Simulation summary

| Compound | Symmetry | Functional | Mixing energy relative to HfTiN2Cl2 and HfTiN2Br2 in the P21/m structure [meV per atom] |
|---|---|---|---|
| TiHfN2BrCl | #6 | PBE+D3(BJ) | 1.583 |